Task: estimate the PBEsol on r²SCAN geometries result for dissolved Mo in orthorhombic Ni₂Si (dinickel silicide) (Pnma, orthorhombic) (element-rich limits at μi = μi(pure element) or where a vacancy formation energy reaches zero, other compounds neglected) (remark: not checked against measurements; this route is in doubt).
Answer: equilibrium activation energy of diffusion as an interstitial, from its most stable site (Ni-rich) 4.87 eV and equilibrium activation energy of diffusion as an interstitial, from its most stable site (Si-rich) 5.80 eV